Computed values

* ferroselite (FeSe2), +2% (010) biaxial strain, out-of-plane dimension fixed: LDA+U strain energy per atom 11.56 meV per atom, ⟨σ_∥⟩ (tension positive) 5.712 GPa
* SnFeCu2S4 [#121], uniaxial [110] strain of +4.5%: LDA mean density of states in a window of roughly ±0.2 eV centred on E_F 0.452 states/eV per atom, spin polarization P close to the Fermi level -31.89 %, largest atomic spin magnetic moment 2.792 μ_B, strain energy per atom 7.855 meV per atom, uniaxial stress (tension positive) 2.983 GPa
* Zr3VN4 [Pm-3m], +1% biaxial strain in the (001) plane: SevenNet-l3i5 (machine-learned potential) strain energy per atom 3.892 meV per atom, ⟨σ_∥⟩ (tension positive) 5.198 GPa
* NaLiNi2O4 [C2/m]: PET-OMat-S (machine-learned potential) (remark: without LO-TO splitting) maximum zone-center phonon frequency (no LO-TO splitting) 592 cm⁻¹
* NbTiGe2Si2 [#5]: MACE-MPA-0 (machine-learned potential) (remark: without LO-TO splitting) maximum zone-center phonon frequency (no LO-TO splitting) 352 cm⁻¹
* TiCuN2 [#194]: PBE (remark: doubtful: it includes the strain energy of another functional's geometry) E_form -0.20 eV/atom
* Sr2SeSO6 [Pm]: PBEsol hole effective mass (harmonic mean over directions) 2.721 m_0
* α-CsCl, +0.75% equibiaxial strain in (001): PBE calculated band gap E_g 4.95 eV [measured: unstrained CsCl (Pm-3m): band gap 8.4 eV (approximate, exciton absorption not clearly separated, optical absorption)]